DFT results

We ran r2SCAN+rVV10 on the reaction O-H* + Ru(EtCp)2 → O-Ru(EtCp)* + EtCpH (Ru(EtCp)2 = bis(ethylcyclopentadienyl)ruthenium) at a full inhibitor layer of benzotriazole (bound by benzotriazole + OH* → C6H4N3* + H2O; 2.1 per nm²) on amorphous SiO2 film surface with an areal OH density of 4.1/nm² (surface cell area 1.45 nm²) (remark: an unconfirmed saddle; one patch of a glass that a learned potential made; the slab has a lower form) and found that its reacting H···C separation at the transition state is 1.36 Å, its reacting Ru···O separation at the transition state is 2.20 Å, its reacting O···H separation at the transition state is 1.24 Å, its shortest of the 5 reacting Ru–C distances at the transition state is 2.18 Å and its d(Ru–C)_TS, longest of 5 reacting pairs is 3.04 Å.